DFT results

Within r²SCAN+rVV10, the band of the antisymmetric Si-C stretch of CH3 bonded to Ru and Si (one mode per cell) at the reacting site after the step SiHMe3 → SiMe3* + H* on clean Ru(0001) surface (cell area 1.0 nm²) (remark: such values missed their lab check in r2SCAN+rVV10; the product may have lower forms) is found to have a vibrational frequency in the harmonic approximation of 618 cm^-1 and a harmonic vibrational frequency upon H-to-D isotopic substitution of 580 cm^-1.
Within PBEsol, the band of the bend of OH bonded to Ga and In (the lower in wavenumber of 2 such; one mode per cell) at the reacting site before the step O-H* + Si2Cl6 → O-Si(SiCl3)Cl2* + HCl (SiCl3 = trichlorosilyl) on amorphous InGaZnO4 surface with 6.9 OH groups per nm² (cell area 1.2 nm²) (remark: such values missed their lab check in r2SCAN+rVV10; one small patch, and a learned potential made the glass; less sure, as it couples to atoms that were held) is found to have a vibrational frequency in the harmonic approximation of 406 cm^-1.